{"compound": "a parallel bilayer of MoGe2N4 with its upper layer shifted 1/6 of the cell's long diagonal from AbBcBbA AbBcBbA stacking", "system": "sites lettered from the bottom, anions in capitals, AbBcBbA BcCaCcB is at 1/3", "method": "r2SCAN+rVV10", "remark": "not checked against measurements", "stacking energy relative to AbBcBbA BcCaCcB [meV per unit cell]": 50.26, "spacing of the atomic planes bounding the van der Waals gap [Å]": 3.145, "electrostatic potential of the top vacuum region relative to the bottom one [mV]": 23.7}